## CN₃Nb₂Ta₂ (P3m1, #156)
r²SCAN results
theoretical bandgap energy: 0.0 eV

## bcc elemental sodium
GGA-PBE results
Poisson's ratio (Voigt–Reuss–Hill average): 0.341
experimental value: Poisson's ratio 0.34

## 2H-tungsten disulphide, N(S) center, +2% biaxial strain in the (0001) plane, 1/16 doping
PBE+D3(BJ) results
substitution energy E_sub: 1.8 eV

## SSn₃Te₂ (101̄0) surface (P3̄m1, #164), 15.0 Å thick layer
DFT-LDA results
electron affinity (EA): 4.4 eV